crystal	space group	method	unscreened plasma energy of free electrons [eV]	least unscreened plasma energy over polarisations [eV]	lowest plasmon [eV]	plasmonic quality −ε1/ε2 at 633 nm	sunlight absorbed by an opaque piece [%]	daylight through a 10 nm film [%]
BaSr2Au4	Immm	r2SCAN	3.60	3.22	7.43	0.17	49	36